Simulation summary

Ga3AlNSbAs2 in Pm by PET-MAD-S 1.6 (machine-learned potential) => compression modulus 74 GPa
AuCu3Zn4 in P4/mmm by DFT-PBEsol => near-Fermi-level density of states (DOS, window half-width ≈ 0.2 eV) 0.251 states/eV per atom
Na2SiTeO6 in R3 by SevenNet-0 (machine-learned potential) => C44 21.88 GPa, ν_VRH 0.295, longitudinal acoustic velocity (polycrystalline average) 5.852 km/s, shear sound speed (polycrystalline) 3.155 km/s, Debye temperature from elastic constants 459.3 K
In5GaP4Sb2 in C222, +1% uniaxial strain along [010] by DFT-HSE06 => distance from indium to the furthest atom in its first coordination sphere 2.774 Å, ⟨ε⊥⟩ -0.337 %
Y2InS in R-3m by SOGGA => near-Fermi-level density of states (DOS, window half-width ≈ 0.2 eV) 0.473 states/eV per atom
YAgS2 in C2 by vdW-DF3-opt1 => hole effective mass (harmonic mean over directions) 0.596 m_0
Sc3Zn2Ga in P-3m1, +1.6% isotropic strain within the (0001) plane by DFT-PBEsol (remark: without LO-TO splitting) => highest Γ-point phonon frequency 239 cm-1
ordered K1.5Rb0.5GeAs2 in Cm by PET-MAD-S 1.6 (machine-learned potential) => shear sound speed (polycrystalline) 1.763 km/s, Debye temperature from elastic constants 184.9 K
ordered In0.25Ga0.75Sb0.5As0.5 in R3m by DFT-HSE06 => average volume per atom 27.3 Å3/atom
ordered MgS0.5Se0.5 in P-4m2, +0.5% isotropic strain within the (100) plane by DFT-r2SCAN => lowest zone-center optical phonon frequency (negative if imaginary) 108.5 cm-1, average lattice thermal conductivity at 300 K 20.85 W/m-K, κL (⊥ c, 300 K) 22.38 W/m-K, c-axis κ_lat at 300 K 17.77 W/m-K, average κL at 300 K (isotopically pure) 22.34 W/m-K
FrAgO2 in Cmcm by PBEsol+U => average volume per atom 24.7 Å3/atom
Mg2PbI6 in C2/m by rVV10 (remark: without LO-TO splitting) => highest Γ-point phonon frequency 220 cm-1